Simulation summary

We ran the study of a defect in HSE06 (with r2SCAN's lattice and size correction) on an O vacancy in ordered PbZr₀.₅Ti₀.₅O₃ (space group I4mm, No. 107) and found that its HSE06-calculated depth of the deepest anion vacancy defect level, measured from the nearer of the VBM and CBM is 0.52 eV and its donor level below the CBM (HSE06) is 0.52 eV.